1. wurtzite AlN in P6_3mc, Sb-on-N substitution (Sb_{N}), spin state with total moment 0 μB for defect charge +4 and 1 μB for defect charge +3, metastable form of the defect at charge +3: DD-r2SCAN (remark: one charge is never the lowest (negative U); the spin is unsure; a lower electronic state was found; an unsure charge correction; such values missed their lab check) vertical transition energy for radiative electron capture, initial charge state +4 4.21 eV, vertical photoionization energy for hole emission from charge state +4 2.43 eV
2. diamond cubic Si in Fd-3m, Pt on Si's site next to Te on Si's site, net spin 1 μB at charge +1 and 0 μB at charge 0: HSE06 (remark: the spin is unsure; such energies were too low in their lab check) vertical transition energy for radiative electron capture, initial charge state +1 0.36 eV, vertical photoionization energy for electron emission from charge state 0 0.71 eV, vertical PL energy, valence band hole captured by the defect at q = 0 0.43 eV, vertical photoionization energy for hole emission from charge state +1 0.78 eV
3. HfO2 in Pca21, Mg on Hf's site, net spin 0 μB at charge 0 and 1 μB at charge -1: DD-r2SCAN (remark: one charge is never the lowest (negative U); such values missed their lab check) vertical transition energy for radiative electron capture, initial charge state 0 0.50 eV, vertical photoionization energy for hole emission from charge state 0 6.37 eV